Simulation summary

a Si dangling bond (backed by two O and one Si) with added OH near the interface of SiO2 on Si(110) (1.4 Å into the amorphous SiO2 from interface 1) was studied in HISS (remark: one site in one model; the site was built around H, so may be tight; a lower structure may be missing; not checked against measurements), where its passivation reaction energy (negative if exothermic) exchanging atoms with O2 molecules and H2 molecules (Fermi level at mid-gap of Si) equals -5.23 eV and its passivation reaction energy (negative if exothermic) from H2O, releasing 1/2 H2 (Fermi level at mid-gap of Si) equals -2.47 eV.
a Ga dangling bond (backed by two As and one O) with added OH near the interface of Al2O3 on cation-terminated In0.5Ga0.5As(001) (0.4 Å into the In0.5Ga0.5As from interface 1, the upper cation-terminated (001) face of In0.5Ga0.5As against Al2O3) was studied in HISS (remark: one site in one model; the site was built around H, so may be tight; a lower structure may be missing; not checked against measurements), where its passivation reaction energy (negative if exothermic) exchanging atoms with O2 molecules and H2 molecules (Fermi level at mid-gap of In0.5Ga0.5As) equals -3.34 eV and its passivation reaction energy (negative if exothermic) from H2O, releasing 1/2 H2 (Fermi level at mid-gap of In0.5Ga0.5As) equals -0.58 eV.
Within DFT-r2SCAN, a Si dangling bond (backed by three Si) with added OH near the interface of HfO2 on Si(001) (0.7 Å into the Si from interface 2, the lower (001) face of Si against HfO2) (remark: one site in one model; the site was built around H, so may be tight; a lower structure may be missing; the passivant also bonds to other atoms; a nearby site is lower; a lower state of another sort isn't counted; not checked against measurements) is found to have a passivation reaction energy (negative if exothermic) exchanging atoms with O2 molecules and H2 molecules (Fermi level at mid-gap of Si) of -4.63 eV and a passivation reaction energy (negative if exothermic) from H2O, releasing 1/2 H2 (Fermi level at mid-gap of Si) of -2.15 eV.
Within HISS, a Si dangling bond (backed by two N and one O) with added OH near the interface of Si2N2O on Si(001) (3.5 Å into the amorphous Si2N2O from interface 1) (remark: one site in one model; the site was built around H, so may be tight; a lower structure may be missing; not checked against measurements) is found to have a passivation reaction energy (negative if exothermic) exchanging atoms with O2 molecules and H2 molecules (Fermi level at mid-gap of Si) of -5.44 eV and a passivation reaction energy (negative if exothermic) from H2O, releasing 1/2 H2 (Fermi level at mid-gap of Si) of -2.68 eV.